Relaxed structures from a DFT study of Be on Al's site next to a vacancy of As in AlAs (F-43m)

They can include metastable forms and reference structures, such as a clean host or a free molecule. Learned potentials proposed many of the starting structures, and made any amorphous part.

A periodic cell (Al127As127Be, charge -1, net moment 1 μB), relaxed in r2SCAN:
255
Lattice="-11.3575 11.3575 11.3575 11.3575 -11.3575 11.3575 11.3575 11.3575 -11.3575" pbc="T T T"
Al 8.545 11.37 -8.542
As 7.104 7.103 -7.104
As 9.941 9.934 -7.104
As 7.112 12.776 -7.11
Al 11.358 5.68 -5.68
Al 8.524 8.522 -5.683
Al 5.688 11.361 -5.689
As 7.097 4.265 -4.264
As 12.779 4.259 -4.257
As 4.275 7.132 -4.276
As 9.938 7.099 -4.258
As 7.107 9.947 -4.261
As 4.264 12.778 -4.265
Al 2.867 5.703 -2.865
Al 11.354 2.84 -2.836
Al 17.057 2.834 -2.831
Al 8.512 5.682 -2.84
Al 14.204 5.681 -2.842
Al 5.686 8.533 -2.84
Al 11.36 8.518 -2.84
Al 8.525 11.363 -2.839
Al 5.682 14.196 -2.839
Al 2.836 17.029 -2.838
As 12.776 1.417 -1.418
As 18.474 1.417 -1.415
As 4.228 4.252 -1.443
As 9.93 4.259 -1.417
As 15.625 4.26 -1.423
As 1.42 7.091 -1.418
As 7.084 7.094 -1.417
As 12.778 7.096 -1.419
As 4.26 9.945 -1.416
As 9.937 9.935 -1.418
As 1.421 12.78 -1.422
As 7.103 12.779 -1.415
As 4.263 15.613 -1.416
As 1.417 18.44 -1.419
Al 2.482 2.837 -0.361
Al 5.597 0.022 -0.02
Al 11.351 -0.003 0.002
Al 8.498 2.834 -0.009
Al 14.201 2.84 -0.005
Al 5.647 5.66 -0.012
Al 11.352 5.68 0.002
Al 2.833 8.516 -0.005
Al 8.51 8.515 0.002
Al 0.001 11.358 -0.002
Al 5.683 11.359 0.008
Al 2.85 14.192 0.01
Al -0.001 17.028 0.002
Al 2.794 19.906 -0.007
Be -0.304 22.396 0.305
As 4.058 1.479 1.233
As -1.344 1.343 1.35
As 7.056 -1.397 1.397
As 12.773 -1.425 1.424
As 9.926 1.419 1.416
As 15.623 1.421 1.413
As 1.402 4.249 1.397
As 7.071 4.25 1.408
As 12.775 4.257 1.416
As -1.429 7.121 1.427
As 4.252 7.097 1.418
As 9.93 7.098 1.425
As 1.425 9.945 1.424
As 7.103 9.942 1.43
As 12.778 9.934 1.423
As -1.419 12.777 1.419
As 4.283 12.783 1.445
As 1.425 15.611 1.424
As -1.42 18.447 1.421
As 1.336 21.342 1.353
Al 5.559 2.819 2.727
Al 5.666 -2.832 2.832
Al 17.043 -2.834 2.833
Al 2.786 0.018 2.762
Al 8.488 0 2.825
Al 14.198 0.005 2.831
Al -0.006 2.81 2.802
Al 11.349 2.84 2.835
Al 17.049 2.841 2.83
Al -2.837 5.679 2.836
Al 2.821 5.662 2.817
Al 8.498 5.67 2.833
Al 14.197 5.676 2.837
Al -0.002 8.527 2.844
Al 5.676 8.515 2.839
Al -2.842 11.36 2.84
Al 2.851 11.358 2.849
Al 0.003 14.194 2.842
Al -2.837 17.034 2.837
Al 2.848 17.038 2.839
Al 0.013 19.881 2.823
Al 11.353 -2.848 2.851
Al 11.353 8.522 2.851
Al 8.527 11.36 2.86
Al 5.72 14.192 2.881
As 4.226 -1.396 4.213
As 15.619 -1.412 4.249
As 7.029 1.433 4.193
As -1.414 4.246 4.239
As 4.245 4.253 4.239
As 7.094 -4.255 4.257
As 12.772 -4.273 4.28
As 9.921 -1.417 4.252
As 1.414 1.419 4.251
As 12.772 1.42 4.253
As 9.926 4.26 4.255
As 15.621 4.256 4.253
As -4.26 7.096 4.259
As 1.421 7.099 4.252
As 7.099 7.102 4.262
As 12.776 7.094 4.259
As -1.424 9.943 4.267
As 4.277 9.945 4.273
As 9.95 9.952 4.281
As 1.423 12.776 4.266
As 7.167 12.792 4.326
As -1.419 15.613 4.26
As 4.271 15.617 4.267
As 1.422 18.455 4.255
Al 5.658 -0.002 5.648
Al 8.476 2.833 5.638
Al 5.703 -5.69 5.69
Al 11.377 -5.716 5.727
Al 17.039 -5.669 5.673
Al 2.845 -2.832 5.661
Al 8.522 -2.85 5.684
Al 14.197 -2.827 5.669
Al 0.003 -0.002 5.67
Al 11.346 0 5.671
Al -2.834 2.842 5.671
Al 2.831 2.836 5.667
Al 14.197 2.838 5.672
Al -5.68 5.678 5.68
Al -0.002 5.673 5.665
Al 5.671 5.671 5.662
Al 11.349 5.683 5.683
Al -2.847 8.519 5.684
Al 2.843 8.518 5.676
Al 8.524 8.524 5.687
Al 14.19 8.517 5.692
Al -0.003 11.36 5.686
Al 5.713 11.359 5.699
Al -2.843 14.197 5.679
Al 2.848 14.196 5.684
As 7.131 -7.11 7.115
As 12.814 -7.131 7.149
As 4.267 -4.259 7.089
As 9.946 -4.27 7.109
As 1.423 -1.423 7.095
As 7.088 -1.418 7.081
As 12.771 -1.414 7.094
As -1.414 1.422 7.096
As 4.255 1.418 7.09
As 9.913 1.425 7.074
As -4.257 4.257 7.097
As 1.421 4.263 7.095
As 7.09 4.257 7.089
As 12.774 4.254 7.092
As -1.421 7.094 7.094
As 4.269 7.103 7.095
As 9.943 7.11 7.113
As 15.613 7.091 7.1
As -4.271 9.935 7.105
As 1.42 9.937 7.1
As 12.781 9.929 7.116
As 7.146 9.961 7.13
As -1.427 12.777 7.105
As 4.27 12.777 7.104
Al 8.578 -5.73 8.547
Al 5.694 -2.853 8.516
Al 11.364 -2.844 8.524
Al 2.842 -0.004 8.516
Al 8.51 -0.001 8.506
Al 14.198 0.002 8.513
Al 0.001 2.845 8.517
Al 5.673 2.837 8.512
Al 11.347 2.834 8.506
Al -2.851 5.689 8.521
Al 2.842 5.685 8.515
Al 8.518 5.677 8.51
Al -5.726 8.546 8.526
Al -0.005 8.517 8.517
Al 5.699 8.528 8.514
Al -2.856 11.36 8.525
Al 2.844 11.358 8.518
Al -5.696 14.206 8.504
Al 11.356 8.537 8.556
Al 8.603 11.374 8.564
Al 11.841 -8.635 8.904
As 10.026 -7.165 9.939
As 7.126 -4.278 9.932
As 4.265 -1.429 9.935
As 9.935 -1.414 9.931
As 1.42 1.419 9.938
As 7.093 1.418 9.934
As -1.425 4.265 9.938
As 4.258 4.261 9.936
As 9.935 4.253 9.933
As -4.282 7.113 9.935
As 1.417 7.1 9.938
As 7.106 7.099 9.936
As -1.428 9.936 9.939
As 4.266 9.938 9.936
As -7.181 9.984 9.906
As -4.285 12.777 9.934
As 10.01 9.984 10.018
Al 8.54 8.525 11.344
Al 8.574 -8.547 11.356
Al 5.701 -5.689 11.357
Al 11.333 -5.677 11.376
Al 2.843 -2.844 11.36
Al 8.513 -2.833 11.356
Al -0.001 -0.001 11.362
Al 5.672 0.001 11.358
Al -2.837 2.843 11.365
Al 2.836 2.843 11.36
Al 8.516 2.836 11.353
Al -5.687 5.688 11.366
Al -0.006 5.684 11.362
Al 5.682 5.682 11.356
Al -2.863 8.527 11.361
Al 2.841 8.521 11.355
Al 5.694 11.358 11.354
As 7.127 -7.116 12.766
As 4.268 -4.268 12.773
As 7.092 -1.416 12.778
As -1.416 1.422 12.785
As 4.252 1.419 12.78
As -4.256 4.264 12.788
As 1.415 4.262 12.781
As 7.099 4.256 12.774
As -7.12 7.119 12.765
As -1.433 7.101 12.783
As 4.259 7.102 12.776
As 7.109 9.935 12.774
Al 5.675 -2.84 14.2
Al 2.832 0.002 14.209
Al 0.01 2.834 14.215
Al 5.679 2.84 14.195
Al -2.832 5.669 14.22
Al 2.839 5.684 14.199
As 4.254 -1.425 15.621
As 1.423 1.418 15.638
As 7.094 1.418 15.617
As -1.404 4.247 15.646
As 4.266 4.267 15.609
Al 5.669 -0.001 17.043
Al 2.857 2.852 17.043
Al 0.003 0.012 17.095
Al -2.717 2.809 17.16
As 4.252 1.416 18.456
As -1.217 1.467 18.655
Al 2.698 0.138 19.912

A periodic cell (Al127As127Be, charge -1, net moment 1 μB), relaxed in HSE06:
255
Lattice="-11.3653 11.3653 11.3653 11.3653 -11.3653 11.3653 11.3653 11.3653 -11.3653" pbc="T T T"
Al 11.444 8.619 -8.539
As 7.106 7.107 -7.106
As 12.788 7.123 -7.112
As 9.948 9.954 -7.107
As 7.1 12.787 -7.098
Al 5.687 5.681 -5.682
Al 11.366 5.697 -5.69
Al 8.529 8.528 -5.687
Al 5.682 11.363 -5.676
As 12.785 4.268 -4.267
As 4.26 7.093 -4.257
As 9.94 7.103 -4.261
As 7.101 9.936 -4.256
As 4.259 12.79 -4.259
As 9.94 12.787 -4.257
As 7.089 4.258 -4.248
Al 5.646 2.848 -2.818
Al 11.364 2.845 -2.842
Al 2.852 5.658 -2.828
Al 8.519 5.679 -2.836
Al 14.205 5.686 -2.842
Al 5.684 8.505 -2.831
Al 11.362 8.526 -2.843
Al 2.844 11.363 -2.836
Al 8.52 11.362 -2.838
Al 5.681 14.214 -2.84
Al 2.837 17.079 -2.828
As 7.106 1.438 -1.432
As 1.475 1.51 -1.365
As 4.179 4.187 -1.364
As 9.946 4.263 -1.418
As 15.625 4.261 -1.421
As 7.075 7.061 -1.402
As 12.782 7.104 -1.418
As 4.261 9.937 -1.417
As 9.93 9.93 -1.414
As 7.098 12.787 -1.419
As 4.258 15.639 -1.421
As 1.447 18.521 -1.394
Be 2.521 3.152 -0.319
Al 11.357 0.007 0.003
Al 0.057 0.054 0.015
Al 14.203 2.84 0.001
Al 19.887 2.84 -0.004
Al 8.494 2.86 -0.001
Al 5.647 5.603 0.012
Al 0.012 5.658 0.011
Al 11.357 5.682 0.003
Al 17.044 5.68 0.005
Al 2.843 8.505 0.002
Al 8.506 8.492 0.001
Al 14.202 8.526 0.001
Al 0.005 11.363 0.003
Al 5.681 11.359 0.003
Al 11.356 11.356 -0.001
Al 2.835 14.213 -0.006
Al 0.012 17.079 -0.004
Al 5.708 0.272 0.25
As 1.476 4.187 1.338
As 7.107 -1.409 1.431
As 12.788 -1.417 1.418
As 9.927 1.417 1.416
As 15.628 1.42 1.421
As 21.303 1.425 1.419
As 6.945 4.086 1.45
As 12.783 4.261 1.425
As 18.465 4.26 1.425
As 9.893 7.048 1.432
As -1.417 7.093 1.42
As 4.256 7.079 1.415
As 15.622 7.104 1.423
As 1.423 9.937 1.421
As 7.099 9.933 1.422
As 12.765 9.927 1.426
As -1.418 12.789 1.419
As 4.257 12.787 1.416
As 9.938 12.783 1.419
As 1.42 15.639 1.417
As -1.374 18.523 1.429
As 1.555 -1.255 1.477
Al 5.374 2.255 2.526
Al 17.049 -2.84 2.838
Al 14.205 0.002 2.846
Al 19.888 0.006 2.839
Al 0.022 2.848 2.804
Al 11.35 2.831 2.834
Al 2.854 5.603 2.806
Al 8.419 5.575 2.801
Al -2.841 5.681 2.847
Al 14.2 5.686 2.85
Al 0.01 8.505 2.843
Al 5.673 8.499 2.832
Al 11.332 8.491 2.839
Al -2.835 11.363 2.841
Al 2.844 11.359 2.84
Al 8.521 11.356 2.842
Al 0.001 14.214 2.84
Al 5.679 14.209 2.838
Al -2.813 17.08 2.835
Al 2.845 17.066 2.834
Al 5.693 -2.826 2.852
Al 8.533 -0.026 2.862
Al 3.086 0.267 2.867
Al 17.043 2.847 2.851
As 4.292 4.083 4.101
As 7.04 1.376 4.199
As 9.917 4.248 4.246
As -1.408 4.258 4.248
As 1.439 7.061 4.234
As 7.085 7.063 4.244
As 7.108 -4.26 4.267
As 4.271 -1.41 4.267
As 9.967 -1.434 4.275
As 15.627 -1.423 4.265
As 1.408 1.438 4.265
As 12.785 1.427 4.266
As 15.628 4.28 4.28
As -4.265 7.107 4.266
As 12.778 7.106 4.274
As -1.415 9.936 4.26
As 4.263 9.933 4.258
As 9.939 9.932 4.267
As -4.257 12.786 4.259
As 1.422 12.787 4.257
As 7.1 12.783 4.259
As -1.422 15.634 4.263
As 4.259 15.635 4.257
Al 8.464 2.816 5.623
Al 5.642 5.574 5.576
Al 5.681 -5.678 5.683
Al 2.842 -2.827 5.675
Al 8.532 -2.844 5.691
Al 14.207 -2.847 5.688
Al 0 0.01 5.676
Al 5.703 -0.026 5.692
Al 11.369 0.002 5.69
Al -2.835 2.847 5.677
Al 2.84 2.859 5.652
Al 14.202 2.852 5.69
Al -5.69 5.715 5.712
Al 0.005 5.679 5.678
Al 11.342 5.674 5.672
Al -2.846 8.528 5.689
Al 2.842 8.492 5.665
Al 8.508 8.494 5.668
Al 0.003 11.362 5.679
Al 5.682 11.356 5.68
Al 11.368 11.356 5.692
Al -2.847 14.212 5.69
Al 2.841 14.21 5.678
Al 8.523 14.205 5.682
As 4.259 -4.255 7.103
As 9.948 -4.268 7.107
As 1.416 -1.415 7.102
As 7.116 -1.433 7.125
As 12.789 -1.422 7.109
As 4.257 1.417 7.086
As 9.918 1.427 7.077
As 7.087 4.247 7.075
As -4.262 4.269 7.103
As 1.424 4.262 7.104
As 12.781 4.28 7.108
As 4.273 7.047 7.051
As -1.42 7.103 7.099
As 9.946 7.107 7.105
As 1.427 9.929 7.089
As 7.108 9.932 7.098
As -4.267 9.954 7.108
As -1.416 12.787 7.099
As 4.26 12.783 7.097
As 9.944 12.783 7.103
As 7.099 15.626 7.101
As -7.095 7.159 7.151
Al 8.522 -5.687 8.526
Al 5.682 -2.845 8.533
Al 11.37 -2.848 8.529
Al 2.843 0.007 8.516
Al 8.531 0.002 8.528
Al -0.001 2.845 8.523
Al 5.675 2.831 8.509
Al 11.349 2.846 8.508
Al -2.85 5.697 8.526
Al 2.843 5.681 8.516
Al 8.513 5.674 8.501
Al -0.002 8.526 8.522
Al 5.679 8.49 8.49
Al 11.372 8.538 8.531
Al -2.848 11.375 8.525
Al 2.84 11.356 8.515
Al 8.533 11.356 8.528
Al 5.68 14.203 8.521
Al -5.698 8.621 8.605
Al -8.509 11.419 8.582
As 9.94 -7.105 9.94
As 12.784 -4.274 9.943
As 4.259 -1.417 9.947
As 9.95 -1.422 9.948
As 1.415 1.417 9.946
As 7.106 1.427 9.944
As 12.776 1.425 9.935
As -1.426 4.269 9.944
As 4.266 4.261 9.941
As 9.949 4.28 9.94
As -4.272 7.123 9.948
As 1.423 7.104 9.94
As 7.114 7.106 9.937
As -1.422 9.95 9.941
As 4.267 9.927 9.924
As 1.422 12.782 9.939
As 7.101 12.781 9.939
As 7.101 -4.267 9.951
As 9.98 9.974 9.964
As -7.047 10.113 10.082
Al 8.529 -2.847 11.367
Al 5.686 0.002 11.364
Al -2.846 2.845 11.365
Al 2.842 2.84 11.362
Al 8.531 2.852 11.361
Al -5.69 5.701 11.37
Al -0.001 5.686 11.364
Al 5.69 5.685 11.359
Al -2.85 8.539 11.367
Al 2.842 8.526 11.361
Al 8.544 8.539 11.358
Al -8.497 8.619 11.392
Al 5.679 11.358 11.356
As 7.106 -1.423 12.786
As 4.262 1.42 12.787
As -4.267 4.269 12.784
As 1.419 4.261 12.784
As 7.121 4.28 12.788
As -7.103 7.13 12.787
As -1.421 7.11 12.783
As 4.264 7.103 12.781
As 7.104 9.945 12.781
Al 5.679 -2.84 14.208
Al 2.832 -0.007 14.204
Al -0.003 2.838 14.204
Al 5.692 2.847 14.203
Al -2.842 5.688 14.206
Al 2.846 5.679 14.203
Al 0.009 8.52 14.206
As 4.256 -1.42 15.629
As 1.415 1.416 15.625
As -1.423 4.261 15.624
As 4.265 4.26 15.624
As 1.426 7.098 15.626
Al 5.679 0.006 17.048
Al 2.837 2.84 17.046
Al 0.001 5.679 17.047
Al 2.834 -2.826 17.069
As 1.44 -1.391 18.505
As 4.26 1.425 18.462
As 1.416 4.26 18.465
Al 0.007 2.83 19.897

A periodic cell (Al127As127Be, charge -1, net moment 1 μB), relaxed in HSE06:
255
Lattice="-11.3653 11.3653 11.3653 11.3653 -11.3653 11.3653 11.3653 11.3653 -11.3653" pbc="T T T"
Al 11.49 8.652 -8.551
Al 8.541 11.374 -8.528
As 7.115 7.111 -7.105
As 12.8 7.132 -7.114
As 9.972 9.96 -7.112
As 7.11 12.782 -7.101
Al 5.692 5.682 -5.684
Al 11.373 5.704 -5.692
Al 8.545 8.533 -5.693
Al 5.688 11.361 -5.678
As 12.776 4.269 -4.261
As 4.264 7.097 -4.263
As 9.941 7.101 -4.258
As 7.109 9.933 -4.259
As 4.262 12.787 -4.263
As 7.085 4.253 -4.247
Al 5.641 2.838 -2.818
Al 11.347 2.845 -2.835
Al 2.854 5.662 -2.836
Al 8.513 5.675 -2.835
Al 14.203 5.691 -2.847
Al 5.687 8.503 -2.832
Al 11.367 8.527 -2.848
Al 2.844 11.363 -2.84
Al 8.532 11.361 -2.847
Al 5.685 14.21 -2.844
Al 2.837 17.066 -2.835
As 1.492 1.504 -1.375
As 4.178 4.19 -1.375
As 9.91 4.243 -1.401
As 15.624 4.264 -1.425
As 1.424 7.093 -1.425
As 7.07 7.052 -1.396
As 12.771 7.096 -1.417
As 4.264 9.938 -1.423
As 9.932 9.925 -1.416
As 7.105 12.783 -1.426
As 4.262 15.633 -1.424
As 1.439 18.503 -1.401
Be 2.538 3.144 -0.321
Al 11.351 0.006 0.001
Al 0.086 0.051 0.018
Al 8.45 2.827 0.018
Al 14.201 2.842 -0.002
Al 5.631 5.596 0.018
Al 0.027 5.655 0.012
Al 11.338 5.669 0.001
Al 17.048 5.674 0.005
Al 2.845 8.51 -0.002
Al 8.502 8.488 0
Al 14.196 8.517 0.001
Al 0.008 11.364 0.005
Al 5.683 11.36 -0.002
Al 11.356 11.352 0
Al 2.84 14.212 -0.003
Al 8.516 14.207 0.002
Al 0.013 17.074 0.001
Al 5.6 0.084 0.124
As 1.496 4.186 1.341
As 12.781 -1.414 1.42
As 18.479 -1.416 1.419
As -1.406 1.425 1.418
As 9.92 1.416 1.419
As 15.627 1.42 1.418
As 12.775 4.257 1.421
As 18.473 4.254 1.422
As 9.872 7.03 1.436
As -1.407 7.089 1.419
As 4.257 7.088 1.418
As 15.622 7.097 1.421
As 1.428 9.939 1.422
As 7.098 9.933 1.419
As 12.759 9.918 1.426
As -1.415 12.79 1.421
As 4.262 12.786 1.418
As 9.938 12.781 1.419
As 1.425 15.638 1.421
As 7.096 15.632 1.421
As -1.348 18.541 1.436
As 1.627 -1.209 1.478
As 6.891 4.054 1.478
Al 5.698 -2.828 2.85
Al 11.364 -2.841 2.841
Al 17.056 -2.836 2.839
Al 14.204 0.003 2.844
Al 3.265 0.385 2.799
Al 5.296 2.415 2.797
Al 0.046 2.844 2.811
Al 11.346 2.831 2.836
Al 17.051 2.837 2.844
Al 2.838 5.635 2.811
Al 8.395 5.557 2.814
Al -2.831 5.674 2.843
Al 14.198 5.678 2.843
Al 0.008 8.513 2.843
Al 5.674 8.506 2.837
Al 11.32 8.479 2.835
Al -2.836 11.365 2.839
Al 2.845 11.362 2.844
Al 8.518 11.357 2.839
Al 0.004 14.215 2.843
Al 5.679 14.209 2.844
Al -2.797 17.092 2.835
Al 2.851 17.067 2.836
Al 8.51 -0.016 2.85
As 4.292 -1.379 4.243
As 1.471 1.431 4.229
As 7.061 1.39 4.242
As 4.251 4.209 4.228
As -1.396 4.253 4.246
As 1.429 7.078 4.246
As 7.108 -4.264 4.268
As 9.946 -1.427 4.268
As 15.629 -1.42 4.262
As 12.78 1.424 4.264
As 9.915 4.247 4.251
As 15.626 4.261 4.263
As -4.259 7.098 4.258
As 7.088 7.075 4.253
As 12.774 7.099 4.264
As -1.416 9.941 4.258
As 4.265 9.938 4.264
As 9.936 9.932 4.26
As -4.257 12.789 4.256
As 1.421 12.787 4.262
As 7.102 12.784 4.262
As -1.417 15.639 4.264
As 4.258 15.633 4.264
Al 5.682 -5.678 5.686
Al 2.858 -2.802 5.655
Al 8.528 -2.846 5.692
Al 14.208 -2.844 5.684
Al 0.039 0.023 5.652
Al 5.71 -0.028 5.707
Al 11.36 0 5.686
Al -2.823 2.841 5.674
Al 8.484 2.824 5.655
Al 14.201 2.845 5.686
Al 2.818 2.864 5.687
Al 5.659 5.643 5.651
Al -5.684 5.685 5.685
Al 0.003 5.679 5.683
Al 11.343 5.675 5.673
Al -2.842 8.524 5.68
Al 2.841 8.505 5.674
Al 8.515 8.502 5.673
Al 14.198 8.529 5.688
Al -0.003 11.366 5.684
Al 5.686 11.359 5.687
Al 11.365 11.355 5.681
Al -2.847 14.215 5.688
Al 2.837 14.211 5.686
As 7.103 -7.104 7.104
As 9.95 -4.268 7.107
As 4.258 -4.245 7.095
As 1.425 -1.413 7.098
As 7.12 -1.438 7.138
As 12.786 -1.421 7.104
As -1.405 1.416 7.096
As 4.261 1.421 7.095
As 9.927 1.424 7.095
As -4.255 4.26 7.096
As 1.411 4.271 7.129
As 7.095 4.257 7.098
As 12.779 4.271 7.104
As -7.103 7.112 7.105
As -1.421 7.103 7.101
As 4.266 7.086 7.095
As 9.947 7.106 7.107
As -4.264 9.946 7.093
As 1.422 9.937 7.095
As 7.114 9.938 7.106
As -1.43 12.785 7.105
As 4.261 12.785 7.102
Al 8.53 -5.69 8.528
Al 5.683 -2.851 8.538
Al 11.372 -2.848 8.528
Al 2.847 0.005 8.52
Al 8.533 -0.001 8.538
Al -0.005 2.84 8.533
Al 5.677 2.835 8.52
Al 11.356 2.844 8.518
Al -2.845 5.687 8.523
Al 2.842 5.687 8.533
Al 8.521 5.68 8.517
Al -0.005 8.527 8.523
Al 5.686 8.515 8.518
Al 11.373 8.534 8.53
Al -5.69 8.55 8.533
Al -8.521 11.407 8.547
Al -2.868 11.372 8.532
Al 2.838 11.362 8.521
Al 8.544 11.36 8.533
Al 5.684 14.203 8.525
As 9.954 -7.107 9.941
As 12.784 1.423 9.94
As -1.428 4.264 9.95
As 9.952 4.276 9.949
As -4.268 7.11 9.939
As 1.418 7.11 9.95
As 7.122 7.116 9.949
As -1.428 9.95 9.939
As 4.264 9.942 9.94
As 1.415 12.786 9.941
As 7.109 12.783 9.942
As 7.106 -4.273 9.953
As 4.257 -1.424 9.951
As 9.955 -1.424 9.953
As 1.417 1.413 9.951
As 7.106 1.425 9.951
As 4.269 4.265 9.951
As -7.084 9.991 9.957
As 9.995 9.978 9.969
As -4.308 12.767 9.956
Al 8.537 -8.528 11.364
Al 8.534 -2.852 11.368
Al 5.686 -0.004 11.367
Al 2.844 2.838 11.366
Al 8.531 2.851 11.366
Al -5.689 5.697 11.367
Al -0.001 5.683 11.368
Al 5.695 5.691 11.365
Al -2.848 8.53 11.363
Al 2.84 8.531 11.367
Al 8.559 8.545 11.365
Al -8.51 8.598 11.383
Al 5.687 11.364 11.363
As 7.109 -1.427 12.786
As 4.265 1.417 12.789
As 1.422 4.26 12.786
As 7.129 4.288 12.792
As -7.099 7.127 12.784
As -1.422 7.104 12.784
As 4.266 7.109 12.784
As -4.265 9.947 12.779
Al 5.682 -2.848 14.205
Al 2.83 -0.013 14.201
Al -0.003 2.837 14.203
Al 5.695 2.852 14.201
Al -2.842 5.684 14.207
Al 2.845 5.685 14.203
As 4.258 -1.426 15.622
As 1.417 1.415 15.621
As -1.421 4.26 15.624
As 4.267 4.265 15.621
As 1.423 7.103 15.624
Al 5.681 0.001 17.039
Al -2.839 2.839 17.049
Al 2.84 2.842 17.039
Al 0.002 5.68 17.044
As 1.429 -1.403 18.484
As -1.415 1.418 18.467
As 4.26 1.422 18.45
As 1.42 4.262 18.459
Al 0.02 2.828 19.894
